formula, case, functional, remark, result
4H-carborundum, "P atom occupying a Si lattice site neighboring a vanadium atom occupying a Si lattice site, 4H polytype, charge +1, spin 1/2, on the quasi-cubic site of Si and the quasi-cubic site of Si, about C1 symmetry, nucleus: C with 3 Si at 1.87 to 1.89 Å and 1 V at 1.95 Å, 1.95 Å from the atom with the most spin", r²SCAN on HSE06 geometries, in a test radical the isotropic part was over 25% off the all-electron value, carbon-13 contact hyperfine coupling -17.4 MHz; anisotropic ¹³C HFC A_aniso (A∥ = A_iso + 2A_aniso) 0.90 MHz
cubic diamond (carbon), "Ni substitutional, charge +1, spin 1/2, about C2v symmetry, nucleus: C with 4 C at 1.51 to 1.55 Å, 2.62 Å from the atom with the most spin, mean of 4 alike", PBEsol on HSE06 geometries, -, carbon-13 contact hyperfine coupling 5.11 MHz; anisotropic ¹³C HFC A_aniso (A∥ = A_iso + 2A_aniso) 1.40 MHz; ∫(ρ↑ − ρ↓) dV over the atom's Voronoi cell 0.010 electrons